When La₂FeNiGa₄ in Amm2, no. 38 ((001) in-plane biaxial strain of +3.6%, no out-of-plane cell relaxation) is calculated with PET-OMat-S (machine-learned potential), the E_strain is 24.59 meV/atom and the average in-plane stress (tensile positive) is 5.069 GPa.
We ran DFT (r2SCAN) on zinc-blende InAs in F-43m (+0.75% biaxial strain in the (110) plane) and found that its E_strain is 1.096 meV/atom and its average in-plane stress (tensile positive) is 0.779 GPa.
We ran PET-OMAD-S (machine-learned potential) on YSc₃InN₅ in Cm, no. 8 ((010) in-plane biaxial strain of -1.5%, no out-of-plane cell relaxation) and found that its E_strain is 7.924 meV/atom and its average in-plane stress (tensile positive) is -7.250 GPa.
When Ge₃N₄ in P31c, no. 159 (-1.5% biaxial strain parallel to (112̄0)) is calculated with DFT-PBEsol (remark: doubtful), the E_strain is 5.943 meV/atom.
When CsKPtF6 in F-43m (+3% uniaxial strain along [111], other dimensions held) is calculated with DFT-PBE, the E_strain is 0.149 meV/atom and the tension-positive uniaxial stress is 0.081 GPa.
We ran DFT-PBE on Ge₂SiN₄ in I4̄2d, no. 122 ((001) in-plane biaxial strain of +2%, no out-of-plane cell relaxation) and found that its E_strain is 11.81 meV/atom and its average in-plane stress (tensile positive) is 8.446 GPa.
When WMo3S4Se4 in P3m1 (+1.2% biaxial strain in the (0001) plane) is calculated with PBE+D3(BJ), the E_strain is 3.912 meV/atom and the average in-plane stress (tensile positive) is 2.924 GPa.
We ran DFT-PBE on TaNbP₂ in Imm2, no. 44 (ε_[100] = -1%, uniaxial) and found that its E_strain is 1.272 meV/atom and its tension-positive uniaxial stress is -2.389 GPa.